First-principles data

## P3₁21 GeO₂(101̄0)/Pnma LaGaO₃(110)
r2SCAN+rVV10 with HSE06 band edges results
valence band discontinuity ΔEv (positive if higher in GeO₂): -1.31 eV
conduction band discontinuity ΔEc (positive if higher in GeO₂): -1.38 eV

## R3̄m KHoS₂(101̄4)/P6₃/mmc MoSe₂(0001)
r2SCAN+rVV10 with HSE06 band edges results
remark: 4f levels left out
valence band discontinuity ΔEv (positive if higher in KHoS₂): -0.222 eV
conduction band discontinuity ΔEc (positive if higher in KHoS₂): 1.56 eV

## Pmn2₁ AgCd₂GaS₄(010)/Pc Ag₂ZnSiS₄(010)
r2SCAN+rVV10 with HSE06 band edges results
valence band discontinuity ΔEv (positive if higher in AgCd₂GaS₄): 0.187 eV
conduction band discontinuity ΔEc (positive if higher in AgCd₂GaS₄): -0.567 eV

## Pnma Bi₂S₃(100)/P31c Si₃N₄(101̄0)
r2SCAN+rVV10 with HSE06 band edges results
valence band discontinuity ΔEv (positive if higher in Bi₂S₃): 0.0582 eV
conduction band discontinuity ΔEc (positive if higher in Bi₂S₃): -4.46 eV

## P4bm Ba2TiSi2O8(100) on P63/mmc MoSe2(0001)
r2SCAN+rVV10 with HSE06 band edges results
valence band discontinuity ΔEv (positive if higher in Ba₂TiSi₂O₈): -2.58 eV
conduction band discontinuity ΔEc (positive if higher in Ba₂TiSi₂O₈): 1.88 eV

## Pna2₁ ZnSiN₂(010)/Pca2₁ ZrO₂(100)
r2SCAN+rVV10 with HSE06 band edges results
valence band discontinuity ΔEv (positive if higher in ZnSiN₂): 1.35 eV
conduction band discontinuity ΔEc (positive if higher in ZnSiN₂): 0.732 eV

## R-3m MgB9N(0001) on Fd-3m MgAl2O4(111)
r2SCAN+rVV10 with HSE06 band edges results
valence band discontinuity ΔEv (positive if higher in MgB₉N): 3.44 eV
conduction band discontinuity ΔEc (positive if higher in MgB₉N): -1.48 eV

## P1̄ HfZrO₄(001) [baddeleyite (001)]/Fd3̄m Ca₂Ta₂O₇(100)
r2SCAN+rVV10 with HSE06 band edges results
valence band discontinuity ΔEv (positive if higher in HfZrO₄): -2.42 eV
conduction band discontinuity ΔEc (positive if higher in HfZrO₄): -0.759 eV

## Pca2₁ HfO₂(100)/Cmcm Ca₃VN₃(100), coincidence cell 2
r2SCAN+rVV10 with HSE06 band edges results
valence band discontinuity ΔEv (positive if higher in HfO₂): -4.33 eV
conduction band discontinuity ΔEc (positive if higher in HfO₂): -0.200 eV

## P3₁21 GeO₂(101̄1)/P4₁2₁2 SiO₂(100)
r2SCAN+rVV10 with HSE06 band edges results
valence band discontinuity ΔEv (positive if higher in GeO₂): -0.398 eV
conduction band discontinuity ΔEc (positive if higher in GeO₂): -2.52 eV

## P6₃/mmc InSe(0001)/Fm3̄m K₂O(111)
r2SCAN+rVV10 with HSE06 band edges results
valence band discontinuity ΔEv (positive if higher in InSe): -0.848 eV
conduction band discontinuity ΔEc (positive if higher in InSe): -2.94 eV

## Pmc2₁ InGaN₂(110) [wurtzite (10-10)]/Cmcm InPO₄(010)
r2SCAN+rVV10 with HSE06 band edges results
valence band discontinuity ΔEv (positive if higher in InGaN₂): 0.923 eV
conduction band discontinuity ΔEc (positive if higher in InGaN₂): -2.01 eV

## P3̄m1 CaCd₂P₂(0001)/P4₂/nmc HfO₂(001), coincidence cell 2
r2SCAN+rVV10 with HSE06 band edges results
valence band discontinuity ΔEv (positive if higher in CaCd₂P₂): 4.24 eV
conduction band discontinuity ΔEc (positive if higher in CaCd₂P₂): -0.450 eV

## I4̄2m Cu₂WS₄(001)/R3̄m GeSb₂Te₄(0001)
r2SCAN+rVV10 with HSE06 band edges results
valence band discontinuity ΔEv (positive if higher in Cu₂WS₄): -1.60 eV
conduction band discontinuity ΔEc (positive if higher in Cu₂WS₄): 0.469 eV

## P3̄m1 SnSe₂(0001)/Cmcm Ta₃N₅(001)
r2SCAN+rVV10 with HSE06 band edges results
valence band discontinuity ΔEv (positive if higher in SnSe₂): -0.654 eV
conduction band discontinuity ΔEc (positive if higher in SnSe₂): -1.62 eV

## R3̄m KYS₂(101̄4)/F4̄3m ZnSe(110)
r2SCAN+rVV10 with HSE06 band edges results
valence band discontinuity ΔEv (positive if higher in KYS₂): -0.540 eV
conduction band discontinuity ΔEc (positive if higher in KYS₂): 0.370 eV

## R3m MoS₂(0001)/R3m GeTe(112̄0)
r2SCAN+rVV10 with HSE06 band edges results
valence band discontinuity ΔEv (positive if higher in MoS₂): -0.695 eV
conduction band discontinuity ΔEc (positive if higher in MoS₂): 0.0104 eV

## P4bm Ba₂TiSi₂O₈(100)/I4̄2d SiO₂(101)
r2SCAN+rVV10 with HSE06 band edges results
valence band discontinuity ΔEv (positive if higher in Ba₂TiSi₂O₈): 1.36 eV
conduction band discontinuity ΔEc (positive if higher in Ba₂TiSi₂O₈): -0.605 eV

## F4̄3m BeSe(100)/Fm3̄m SrO(100)
r2SCAN+rVV10 with HSE06 band edges results
valence band discontinuity ΔEv (positive if higher in BeSe): 2.00 eV
conduction band discontinuity ΔEc (positive if higher in BeSe): 0.556 eV

## R3̄m Sr₃V₂O₈(011̄5)/I4̄2d CuAlSe₂(103)
r2SCAN+rVV10 with HSE06 band edges results
valence band discontinuity ΔEv (positive if higher in Sr₃V₂O₈): -3.71 eV
conduction band discontinuity ΔEc (positive if higher in Sr₃V₂O₈): -0.789 eV

## P2₁2₁2₁ BaSiO₃(001)/P2₁/c La₂SiO₅(010)
r2SCAN+rVV10 with HSE06 band edges results
valence band discontinuity ΔEv (positive if higher in BaSiO₃): -0.367 eV
conduction band discontinuity ΔEc (positive if higher in BaSiO₃): -0.149 eV

## R-3m KLaO2(0001) on R-3m NiBr2(0001)
r2SCAN+rVV10 with HSE06 band edges results
valence band discontinuity ΔEv (positive if higher in KLaO₂): 1.54 eV
conduction band discontinuity ΔEc (positive if higher in KLaO₂): 3.39 eV

## Fm3̄m MgSe(100)/Pnma Sr₂Si(010), coincidence cell 3
r2SCAN+rVV10 with HSE06 band edges results
valence band discontinuity ΔEv (positive if higher in MgSe): -1.88 eV
conduction band discontinuity ΔEc (positive if higher in MgSe): -0.131 eV

## Pm3̄m ScF₃(110)/Pnma LaInO₃(100)
r2SCAN+rVV10 with HSE06 band edges results
valence band discontinuity ΔEv (positive if higher in ScF₃): -3.35 eV
conduction band discontinuity ΔEc (positive if higher in ScF₃): 1.10 eV

## P63/mmc Al5C3N(0001) on F-43m GaAs(110)
r2SCAN+rVV10 with HSE06 band edges results
valence band discontinuity ΔEv (positive if higher in Al₅C₃N): 0.0586 eV
conduction band discontinuity ΔEc (positive if higher in Al₅C₃N): 1.05 eV

## R3̄c In₅Cl₉(101̄1)/P6₃/mmc MoTe₂(0001)
r2SCAN+rVV10 with HSE06 band edges results
valence band discontinuity ΔEv (positive if higher in In₅Cl₉): -2.00 eV
conduction band discontinuity ΔEc (positive if higher in In₅Cl₉): 0.470 eV

## F4̄3m ScNiBi(110)/F4̄3m AlSb(110)
r2SCAN+rVV10 with HSE06 band edges results
valence band discontinuity ΔEv (positive if higher in ScNiBi): 1.14 eV
conduction band discontinuity ΔEc (positive if higher in ScNiBi): -0.212 eV

## Fd3̄m CoCr₂O₄(100)/P4/nmm TmOI(001)
r2SCAN+rVV10 with HSE06 band edges results
remark: 4f levels left out
valence band discontinuity ΔEv (positive if higher in CoCr₂O₄): -0.0206 eV
conduction band discontinuity ΔEc (positive if higher in CoCr₂O₄): -0.180 eV

## Pm3̄m Sr₃BiN(110)/P2₁/m ZrS₃(001)
r2SCAN+rVV10 with HSE06 band edges results
valence band discontinuity ΔEv (positive if higher in Sr₃BiN): 1.83 eV
conduction band discontinuity ΔEc (positive if higher in Sr₃BiN): 0.586 eV

## P4̄2₁m BaTe₃(001)/Fd3̄m Ge(100)
r2SCAN+rVV10 with HSE06 band edges results
valence band discontinuity ΔEv (positive if higher in BaTe₃): -1.14 eV
conduction band discontinuity ΔEc (positive if higher in BaTe₃): -0.425 eV

## P3₁21 GaPO₄(101̄2)/R3̄m BaGeF₆(011̄2)
r2SCAN+rVV10 with HSE06 band edges results
valence band discontinuity ΔEv (positive if higher in GaPO₄): 0.801 eV
conduction band discontinuity ΔEc (positive if higher in GaPO₄): -1.04 eV

## P4̄2₁m BaS₃(001)/Fm3̄m SrPo(100)
r2SCAN+rVV10 with HSE06 band edges results
valence band discontinuity ΔEv (positive if higher in BaS₃): -2.36 eV
conduction band discontinuity ΔEc (positive if higher in BaS₃): -1.40 eV